We ran r2SCAN on a neutral Ge-on-Nb antisite in NbGe2 (P3212) (27-atom cell, Ge-rich) (remark: doubtful: it includes the strain energy of another functional's geometry) and found that its formation energy is 3.0 eV. When the neutral Ti vacancy (V_Ti) in rhombohedral titanium tantalum carbide TiTaC2 (R-3m) (pure-element reservoirs, 28-atom supercell) is calculated with PBEsol, the formation energy is 6.8 eV. When the neutral C interstitial (C_i) in δ-MoN (P6_3mc) (supercell size: 32 atoms, chemical potential limit: Mo-rich) is calculated with PBE, the formation energy is 3.6 eV. We ran PET-OMAD-S (machine-learned potential) on the neutral Cu interstitial (Cu_i) in monoclinic Se1 Te1 W1 (Cm) (pure-element reservoirs, 24-atom supercell) (remark: doubtful: it includes the strain energy of another functional's geometry) and found that its formation energy is 1.3 eV. When the neutral Sn vacancy (V_Sn) in orthorhombic Ti2ZnSn intermetallic (Pmmm) (pure-element reservoirs, 32-atom supercell) is calculated with PBEsol, the formation energy is 2.3 eV. We ran MACE-MPA-0 (machine-learned potential) on a neutral Au vacancy in AuSn4 (C2/c) (30-atom cell, Au-rich) and found that its formation energy is 0.9 eV. When a neutral Ta vacancy in TaMoSSe3 (P3m1) (24-atom cell, from the pure elements) is calculated with PBE+D3(BJ), the formation energy is 3.8 eV. When neutral antisite Sn on the Si sublattice (Sn_Si) (site 1 of 2) in trigonal Ge9 Si2 Sn1 (P3m1) (pure-element reservoirs, 36-atom supercell) is calculated with SCAN (remark: doubtful: it includes the strain energy of another functional's geometry), the formation energy is 0.0 eV.